Formula  Symmetry  Method  Bulk modulus [GPa]
Mn₃TiN₄  Pm3̄m, #221  DFT (r2SCAN)  217